Computed values

At the DD-PBE0 on HSE06 geometries level, the point defect V_Mg in rock-salt MgO (charge -1, spin 1/2, about C4v symmetry, nucleus: Mg with 6 O at 2.01 to 2.22 Å, 2.22 Å from the atom with the most spin) (remark: HSE06, which gave the structure, may spread the hole too far; the isotropic part lacks core polarization) shows a ²⁵Mg Fermi contact term a_iso of 5.01 MHz and an axial component b of the ²⁵Mg hyperfine tensor (A∥ = A_iso + 2b) of -0.98 MHz.